First-principles data

Formula	Space group	System	Method	Remark	Result
CdTe	F-43m	interstitial Li at the intrinsic stacking fault on (111), charge +1	HSE06 on r2SCAN geometries	not checked against measurements	minimum segregation energy over sites in the planar fault, for the side of the polar fault on which the defect has the lower energy, negative if bound to the fault 0.146 eV; dopant segregation energy at the most favorable site near the fault, taken from the side of the polar fault with the lower dopant energy, negative values meaning segregation is favored 0.003 eV
Al_Ru in the outermost atomic layer of Ru(10-10)	-	-	rev-vdW-DF2	-	Δz of Al from the topmost clean-surface atoms (positive outward) 0.08 Å; off-center displacement of Al 0.08 Å; shortest Al–Ru distance 2.63 Å; Bader charge on Al 1.40 e; maximum host-atom displacement Δr_max 0.06 Å
Ge3 Hf5	P63/mcm	geometry optimized at the r²SCAN level	r2SCAN + spin-orbit coupling	-	average Fermi velocity 4.29 ×10⁵ m/s
Si2N2O in the amorphous state	-	reaction Si-O + HBr → Si-Br + H-O of one molecule with one Si-O bond, scission of one 1.62 Å bond chosen for its low-lying transition state, with 2 O and 2 N around the attacked silicon and 2 Si subtending 120° at the leaving oxygen	r2SCAN+rVV10	barely checked against measurements; a learned potential made the glass; probably about 0.2 eV too low, to judge by coupled cluster on molecules; the attacked bond doesn't fully break; a higher saddle may lie on the way	energy of the transition state with respect to the separated reactants (free molecule and glass) 0.83 eV; barrier to reaction from the molecule's energetically most favourable state beside the bond 0.40 eV
fragmentation of a free HI molecule into I⁺ + H⁻ by inelastic electron scattering	-	-	CCSD(T)//ωB97X-D3(BJ)	not checked against measurements	thermochemical threshold Eth(0 K) 12.50 eV
Ga2O3 in the amorphous state	-	H atom (neighbours Ga at 1.68 Å (which has 4 O), Ga at 2.00 Å (4 O); nearest O at 2.48 and 2.52 Å) at an O vacancy holding one H (charge 0; as H on metal; the missing O was bonded to 3 Ga; nearest metals Ga at 1.8 Å, Ga at 2.0 Å, Ga at 2.6 Å, Ga at 2.7 Å and Ga at 3.0 Å)	LAK on r2SCAN geometries	not checked against measurements; a learned potential made the glass; it may ionize in a larger cell; this form is never the stable one in HSE06	Fermi contact term of the ¹H hyperfine interaction 10.9 MHz; ¹H HFCC (smallest-magnitude principal component) 9.2 MHz; principal value of A(¹H) with the second-largest magnitude 10.2 MHz; strongest principal hyperfine coupling to the hydrogen-1 nucleus 13.3 MHz
amorphous In-Ga-Zn-O (In:Ga:Zn = 10:1:1)	-	In atom (bonded to 4 O and 1 H; to 4 O without the defect; 2.28 Å from the defect) at interstitial H (charge -1; as H on metal; nearest metals In at 1.9 Å, In at 2.3 Å, In at 2.9 Å, Ga at 3.1 Å and Ga at 3.4 Å)	LAK on r2SCAN geometries	such values missed their lab check, which had only other elements; a learned potential made the glass; usually not the lowest form at this charge	C_Q (e²qQ/h) of ¹¹⁵In -155 MHz
pristine Zn–O bond near the a-SiO2/a-InGaZnO4 interface (structural model 2)	-	0.1 Å into the amorphous SiO2 from interface 1, total charge 0, reaction: Zn-O + HF → Zn-F + H-O	HISS	one path at one site in one model; an end point may not be fully relaxed; may include a change elsewhere in the stack; not checked against measurements	Ea,fwd 0.61 eV; backward barrier 1.07 eV; reaction energy -0.46 eV
melt-quenched amorphous InGaZnO4 (quench rate 3 K/ps)	-	O atom (bonded to 2 In and 2 Ga; 3.37 Å from the defect) at interstitial H (charge +1; as a hydroxyl; nearest metals Ga at 2.5 Å, Zn at 2.7 Å, Zn at 2.7 Å, In at 2.8 Å and Zn at 2.8 Å)	DFT-r2SCAN	not checked against measurements; a learned potential made the glass; without the cell's charged background, about 0.2 eV higher per unit of positive charge; with the core hole its sign may differ	O 1s BE shift (initial state only) vs. mean O BE of the defect-free film 0.13 eV; initial-state ΔBE(O 1s) vs. the same atom without the defect 0.17 eV
the reaction Al(C2H5)2(CH3)* → Al(C2H5)2* + CH3* on Al-terminated Al3Ti(110)	-	-	r2SCAN+rVV10//rev-vdW-DF2	the same calculation in rev-vdW-DF2 missed its lab check	activation barrier relative to the adsorbed reactant 0.02 eV; ETS − E(gas-phase reactant) -1.24 eV
isolated neutral Sr–La diatomic system	-	lowest-energy state found, with respect to the isolated atoms	scalar-relativistic r2SCAN	not checked against measurements; r2SCAN's free La atom has a configuration that isn't the lowest in CCSD(T)	E_int at R = 3 Å -0.521 eV
an O vacancy near the interface of amorphous HfO2 on amorphous InGaZnO4	-	5.7 Å into the amorphous HfO2 from interface 1, total charge +2, reaction: H in the O vacancy + H on a nearby anion → the vacancy + H2	DFT-r2SCAN	one path at one site in one model; the products have a lower arrangement; not checked against measurements	backward barrier 0.31 eV
amorphous sp²-bonded BN	-	reaction B-N + NH3 → B-NH2 + H-N of one molecule with one B-N bond, at one 1.48 Å bond picked for a low transition state, with the attacked B bonded to 3 N, and the leaving N to 3 B at angles of 102° and 143° to the bond	transition-state theory on r2SCAN+rVV10	not checked against measurements; the glass is a bond-switching model; the highest of 2 saddles; rough, as the saddle's unstable mode wasn't resolved; no tunnelling or back reaction	log10(A/s⁻¹) at 900 °C (ZPE term included in A) 13.3
diamond cubic Si	Fd-3m	V_Si–H_i complex, charge 0, spin 1/2, about Cs symmetry, nucleus: Si with 4 Si at 2.35 to 2.36 Å, 5.89 Å from the atom with the most spin	DFT-HSE06	the isotropic part lacks core polarization	weakest principal silicon-29 hyperfine coupling -9.86 MHz; intermediate-magnitude principal value of the ²⁹Si hyperfine tensor -10.3 MHz; largest-magnitude principal component of A(²⁹Si) -15.9 MHz
bare Cu(111)	-	I atom (bonded to Zr, and to Cu of the surface; one of 2 alike) of intact adsorbed ZrI4, coverage 1.14 per nm²	r2SCAN ΔSCF on r2SCAN+rVV10 geometries	not checked against measurements	I 3d5/2 CLS vs. Zr-bonded I in gas-phase ZrI4 (WF of the adsorbate-free surface added) -1.74 eV; I 3d5/2 initial-state shift vs. Zr-bound I in ZrI4(g), adsorbate-free surface work function added 0.46 eV; final-state term of ΔBE(I 3d5/2) vs. I bonded to Zr in gas-phase ZrI4, after adding the work function Φ of the adsorbate-free surface -2.20 eV
CH3NHC(a) → CH3NC(a) + H(a) on CoAl(110)-Al/Co	-	-	harmonic transition-state theory on r2SCAN+rVV10//rev-vdW-DF2	the same calculation in rev-vdW-DF2 missed its lab check on barriers; the slab's lower magnetic state isn't used	log10 of the rate constant of the forward reaction in s⁻¹ at 200 °C 0.3; log10 of the rate constant of the forward reaction in s⁻¹ at 300 °C 2.5; log10 of the rate constant of the forward reaction in s⁻¹ at 400 °C 4.1; log10 of the backward rate constant in site⁻¹ s⁻¹ at 300 °C and unit coverages -0.9
amorphous indium zinc oxide with an atomic In:Zn ratio of 1:5	-	Zn atom (bonded to 4 O; 2.90 Å from the defect) at an O vacancy holding one H (charge +1; as H on metal; the missing O was bonded to 4 Zn; nearest metals Zn at 1.8 Å, Zn at 1.8 Å, Zn at 2.4 Å, Zn at 2.9 Å and Zn at 3.1 Å)	LAK on r2SCAN geometries	such values missed their lab check; a learned potential made the glass	⁶⁷Zn quadrupolar coupling constant C_Q 16.4 MHz
Pca2_1 Hf0.5Zr0.5O2:La with 6.25% La on the cation sublattice and 1.56% compensating plus 3.12% uncompensated V_O on the O sublattice	-	cell and ions relaxed to zero stress, single Hf15Zr15La2O61 SQS cell, single-domain state, 1 along the long axis, 3 along P measured from the fluorite phase	DFT-r2SCAN	not checked against measurements	d33 -2.7 pm/V; d31 -3.0 pm/V; d32 -2.7 pm/V; d15 -4.4 pm/V; d24 6.1 pm/V; effective piezoelectric coefficient d33,f of a clamped film along c -4.49 pm/V
amorphous indium gallium oxide with an atomic In:Ga ratio of 1:1	-	Ga atom (bonded to 5 O; 2.38 Å from the defect) at interstitial H (charge -1; as a hydroxyl; nearest metals Ga at 2.4 Å, Ga at 2.5 Å, Ga at 2.5 Å, Ga at 2.8 Å and In at 2.9 Å)	LAK on r2SCAN geometries	such values missed their lab check; a learned potential made the glass; it may ionize in a larger cell; metals trap two of the electrons, and in HSE06 such forms are almost never as stable as charge +1; includes a lasting rearrangement of the glass	gallium-71 quadrupolar coupling C_Q 16.1 MHz
one He atom on free-standing monolayer h-BN with a six-atom hole (one ring) whose 6 rim atoms each carry one H	-	activated complex for permeation	HSE06-D3(BJ) on r2SCAN+rVV10 geometries	-	calculated E_gap(Γ) for a sheet supercell of 72 atoms 5.64 eV
amorphous Al2O3 with 7.2 OH per nm²	-	reaction PhPO3H2 → C6H6O3P* + H* (by O-H scission; PhPO3H2 = phenylphosphonic acid), 1.11 nm² cell, gas at 10 Pa	transition-state theory on rev-vdW-DF2//r2SCAN+rVV10	this method missed its lab check on sticking probabilities; a lower path may exist; includes a surface proton's move; one patch of a glass that a learned potential made; other bonds change too; the slab has a lower form; with estimated vibrations	base-10 logarithm of the unimolecular rate constant from the adsorbed state in s⁻¹ at 250 °C 5.5
Rh1 Si1	Pnma	N_i defect, energetically preferred site, N with 3 Si and 1 Rh neighbors, referenced to N2 gas	r2SCAN+rVV10 on rescaled r2SCAN geometries	not checked against measurements	dissolution energy neglecting zero-point vibrations 1.99 eV; solution energy E_sol with r²SCAN ZPE 2.03 eV
aqueous cleavage of the P-O bond of PO(OH)2-OPO(OH)2 (a cluster model of phosphosilicate glass) by HF with H3O⁺	-	3 additional explicit water molecules, 1 M preassociated etchant, associative pathway	PBE0-D3(BJ)/SMD//B3LYP-D4	this method missed its lab check	ΔG‡ at 25 °C (maximum rise in G from the reactants or any prior minimum) 80.9 kJ mol⁻¹; per-bond log10 TST rate (rate in s⁻¹) for 1 M preassociated etchant at T = 25 °C -1.4
beta-Si3N4	P63/m	C on Si's site, charge -1, spin 1/2, about C1 symmetry, nucleus: Si with 4 N at 1.73 to 1.75 Å, 2.71 Å from the atom with the most spin	DD-PBE0 on HSE06 geometries	this charge is never the stable one; the isotropic part lacks core polarization	isotropic part of the ²⁹Si hyperfine tensor -23.5 MHz; ²⁹Si anisotropic HFCC A_aniso (A∥ = A_iso + 2A_aniso) -2.36 MHz
HfO2 on SiO2/Si(110)	-	Hf atom (bonded to 7 O at 2.03 to 2.51 Å; 4.1 Å into the amorphous HfO2 from the SiO2/HfO2 interface nearest the channel's upper face) in a stack	DFT-HSE06	one small model of the interface	ground-state IAO charge of Hf 1.57 e
bare W(110) versus amorphous Si3N4 with 4.3 NH2 and 4.3 NH per nm²	-	initial uptake of bis(tert-butylimido)bis(dimethylamido)molybdenum after the inhibitor aniline (100 Pa; a layer with a one-molecule gap in each cell wherever it stays), precursor at 10 Pa	transition-state theory on r2SCAN+rVV10 (no better than guessing on published processes)	this method missed its lab check on sticking probabilities; first steps on ideal surfaces, not a film's selectivity; one patch of a glass that a learned potential made; the slab has a lower form; this approach missed its lab check on selectivity; uptake on W(110) may be too high	log10 uptake rate on W(110) minus log10 uptake rate on Si3N4 at 150 °C 4.6; log10 uptake rate on W(110) minus log10 uptake rate on Si3N4 at 250 °C 5.5; log10 uptake rate on W(110) minus log10 uptake rate on Si3N4 at 350 °C 6.0
the gas-phase dissociative electron attachment e⁻ + SnMe3(OCH2CF3) → SnMe2(OCH2CF3)⁻ + CH3	-	-	B2GP-PLYP-D3(BJ)//ωB97X-D3(BJ)	not checked against measurements	thermochemical threshold Eth(0 K) 0.60 eV
gas-phase dissociation Zr(iPr)(OMe)3⁻ → Zr(iPr)(OMe)2⁻ + OCH3	-	-	ωB97M-V//ωB97X-D3(BJ)	not checked against measurements; the ion is at best metastable	dissociation energy at 0 K 4.33 eV
W	Im-3m	pulled along [111] under a steady isostatic pressure of 4 GPa, otherwise free to deform, stress and strain zeroed after pressurization	RPBE	-	true axial stress σt under 1% tensile strain 3.65 GPa; true axial stress σt under 2.5% tensile strain 8.49 GPa; true axial stress σt under 5% tensile strain 15.3 GPa; true axial stress σt under 7.5% tensile strain 21.0 GPa; true axial stress σt under 10% tensile strain 25.1 GPa; true axial stress σt under 12.5% tensile strain 28.8 GPa
O_Cl point defect in suspended monolayer BiOCl	-	-	rev-vdW-DF2	not checked against measurements	formation energy when neutral (from O2 gas and Cl2 gas) 2.21 eV
the aqueous cleavage of the Si-O bond of Si(CH3)2(OH)-OSiH3 (a cluster model of a low-k organosilicate) by HF	-	3 further explicit waters, etchant at 1 mol/L, associative path	ωB97M-V/SMD//B3LYP-D4	this method missed its lab check	ΔG‡ at 25 °C (maximum rise in G from the reactants or any prior minimum) 82.6 kJ mol⁻¹; log10 of the pseudo-first-order Eyring rate constant per bond in s⁻¹ at 25 °C and 1 mol/L etchant -1.7; log_10 of the per-bond second-order Eyring rate constant (M⁻¹ s⁻¹) at 25 °C in the dilute limit -1.7
HCl adsorbed on θ-CuAl2(001) with Al termination	-	-	rev-vdW-DF2	this method missed its lab check on binding energies; some starts fell apart, so it may be short-lived	ΔG of adsorption at 200 °C and a pressure of 10 Pa, harmonic adsorbate model 0.73 eV; ΔG of adsorption at 300 °C and a pressure of 10 Pa, harmonic adsorbate model 0.93 eV; ΔG of adsorption at 400 °C and a pressure of 10 Pa, harmonic adsorbate model 1.12 eV